Computed values

| Crystal | Theory | Remark | Shortest bond from adsorbate Ir to surface Si [Å] | Shortest bond from adsorbate Ir to surface Ir [Å] | Longest Ir-F bond length within the adsorbate [Å] |
|---|---|---|---|---|---|
| IrF2 adsorbed on Si-terminated IrSi(011) (axes b < a < c) | rev-vdW-DF2 | some starts fell apart, so it may be short-lived | 2.31 | 2.78 | 1.94 |